Simulation summary

Task: estimate the DFT (PBE) result for Sc$_5$Al$_3$N$_8$ (Pm) (Pm configuration, 33% heteroatomic pairs).
Answer: lattice constant a 5.360 Å, unit-cell parameter b 3.090 Å, c-axis length 10.21 Å, calculated density 4.163 g/cm³, average nearest-neighbor distance 2.138 Å and β (conventional cell) 99.92 deg

Q: What does DFT (PBE) give for hexagonal B$_{6}$MnNiTb$_{3}$ (P6$_{3}$/m)?
A: The lattice constant a is 8.483 Å and the c-axis length is 5.017 Å.

Q: What does DFT (PBE) give for Fe$_8$CN (Fm-3m)?
A: The lattice constant a is 7.559 Å, the calculated density is 7.270 g/cm³ and the average nearest-neighbor distance is 2.045 Å.

Task: estimate the DFT (PBEsol) result for Rb$_4$GaVF$_{12}$ (P-3m1) (uniaxial strain ε = -1.5% along [0001]).
Answer: lattice constant a 5.923 Å, calculated density 3.761 g/cm³, average nearest-neighbor distance 2.048 Å, shortest Rb–neighbor distance in the first coordination shell 2.676 Å, d$_{max}$ from Rb to its first coordination shell 2.965 Å and ⟨ε$_⊥$⟩ 0.171 %

Task: estimate the DFT (PBEsol) result for GeBiSbTe4 (C2/m) ((001) plane strained biaxially by -1.6%).
Answer: lattice constant a 26.01 Å, unit-cell parameter b 4.193 Å, c-axis length 7.561 Å, calculated density 7.409 g/cm³, average nearest-neighbor distance 2.974 Å and shortest Sb–neighbor distance in the first coordination shell 2.985 Å

Task: estimate the DFT (PBEsol) result for MnFePtNi (Pmmm) (-1% biaxial strain in the (100) plane) (remark: not the ground state).
Answer: lattice constant a 3.666 Å, unit-cell parameter b 3.592 Å, c-axis length 3.636 Å, calculated density 12.64 g/cm³, average nearest-neighbor distance 2.556 Å and shortest Fe–neighbor distance in the first coordination shell 2.556 Å

Task: estimate the DFT (PBE) result for defect chalcopyrite CdGa2Te4 (I-4) (+1.5% uniaxial strain along [001]).
Answer: lattice constant a 6.215 Å, c-axis length 12.17 Å, calculated density 5.385 g/cm³, average nearest-neighbor distance 2.703 Å, shortest Cd–neighbor distance in the first coordination shell 2.866 Å and d$_{max}$ from Cd to its first coordination shell 2.866 Å
Experimentally, unstrained CdGa2Te4 (defect chalcopyrite, I-4) has a = 6.093, c = 11.81 Å (298 K) and a density of 5.9 g/cm³.

Task: estimate the DFT (PBE) result for CdMg$_4$S$_4$Te (R3m).
Answer: lattice constant a 4.157 Å, c-axis length 51.04 Å, calculated density 3.036 g/cm³, average nearest-neighbor distance 2.515 Å, shortest Te–neighbor distance in the first coordination shell 2.760 Å and d$_{max}$ from Te to its first coordination shell 2.817 Å